Simulation summary

Calculations on amorphous gallium zinc oxide (5:1 Ga:Zn) with one O replaced by N (O site originally coordinated by two Ga at 1.81 and 1.92 Å and one Zn at 2.02 Å) with HISS (remark: a learned potential made the glass; not checked against measurements, and a related check on crystals missed; one site in one model) yield a ΔE for filling V_O with ½N₂ (q = 0 → -1, E_F = E_CBM, negative if favorable) of -0.92 eV and a ΔE for filling V_O with ½N₂ (q = +2 → -1, E_F = E_CBM, negative if favorable) of -3.14 eV.